monoclinic HfO2 (P21/c), C on O's site, on the O site with 3 Hf neighbours at a mean 2.08 Å, net spin 0 μB at charge +4 and 1 μB at charge +3, in a metastable form at charge +4
functional: HISS
remark: it has rearranged away from the named sites; this method missed its lab check
(4+/3+) charge transition level above the VBM: 2.84 eV
(4+/3+) charge transition level below the CBM: 3.74 eV

CH3C(O)NCH2 adsorbed on Ni(111)
functional: RPBE//rev-vdW-DF2
remark: the same calculation in rev-vdW-DF2 missed its lab check
ΔE_ads (negative for stable adsorption): -0.87 eV
ΔE_form (ref. CH4(g), NH3(g), H2O(g), H2(g)): 4.48 eV